DFT results

[r²SCAN] MnIrBr₆ (C2/m, no. 12): TD-DFT optical penetration depth δp at λ = 30.4 nm = 67.7 nm, TD-DFT optical penetration depth δp at λ = 58.4 nm = 12.2 nm, reflectance at a wavelength of 30.4 nm from time-dependent density functional theory = 0.38 %, reflectance at a wavelength of 58.4 nm from time-dependent density functional theory = 8 %
[r²SCAN] Pr₁₂Ni₆Sb (Im3̄, no. 204): second-largest principal plasma energy ħω_p as a fraction of the largest = 1, α_sol (flat surface) = 42 %, visible light transmittance of a film 200 nm thick = 0.00 %, −Re(ε)/Im(ε) at a wavelength of 555 nm = 0.02, reflectance at 555 nm = 52 %, polarization-dependent reflectance difference (555 nm) = 0 points
[AMSET without the carriers' screening of phonons (r2SCAN's bands fitted to HSE06's, with spin-orbit coupling)] wurtzite indium(III) phosphide (P6₃mc, no. 186): AMSET hole drift mobility at T = 600 K = 36 cm² V⁻¹ s⁻¹, peak thermoelectric power factor (PF) for holes calculated with AMSET at 600 K = 25.5 μW/(cm K²), S (AMSET, p = 10¹⁹ cm⁻³, T = 600 K) = 396 μV K⁻¹, dimensionless figure of merit at 600 K, optimized over hole concentration, for an assumed phonon thermal conductivity = 0.72, hole drift mobility along the second-best axis at T = 600 K from AMSET = 40 cm² V⁻¹ s⁻¹, inverse hole lifetime due to polar phonons in the impurity-free crystal at 600 K = 61.1 per ps
[the Boltzmann equation for a metal (r2SCAN, scaled by Ziman's formula, with PBEsol's spin-orbit correction)] rock-salt ThN (Fm-3m): Ziman resistivity ρe-ph at T = 77 K (r²SCAN plus SOC correction, if any) = 2.69 μΩ cm
[Boltzmann equation in r2SCAN] Ag3ZrTe4 (P-43m): off-diagonal fraction κOD/κL at room temperature (BTE, r2SCAN) = 5.59 %, mean fractional phonon linewidth ⟨Γ/ω⟩ at room temperature from r²SCAN = 4.0 %
[r2SCAN, with independent particles] Co2AlSi (Fm-3m): optical constant k of the film at 365 nm = 2.39, refractive index n of the film at 365 nm = 2.38
[r2SCAN+rVV10] SrNb₂O₄ (Pbcm, no. 57): crystallographic density Dx = 6.02 g/cm³, energy above the lowest-energy combination of other phases = -23 meV per atom, energy of cohesion = 6.78 eV per atom
[Ziman's formula (on r2SCAN's electron-phonon coupling, with PBEsol's spin-orbit correction)] Hf3C2N (P-3m1), spin-orbit: if heavy: d ln ρe-ph/dT at room temperature (r2SCAN, SOC-corrected where applicable) = 0.480 % per K